Simulation summary

compound; symmetry; functional; cell volume per atom [Å³/atom]
triclinic CsCuMnBr6; P1, #1; r2SCAN+U+rVV10; 29.9